InBi in P4/nmm, +2.4% biaxial strain in the (110) plane by r2SCAN+D3(BJ) → calculated band gap 0.00 eV
K$_{2}$NbO$_{6}$Ta in Cm, under uniaxial strain of +2% in the [001] direction by GW (G0W0 from r2SCAN) → calculated band gap 3.41 eV [experiment: unstrained KTa0.5Nb0.5O3 (alloy): band gap 3.6 eV]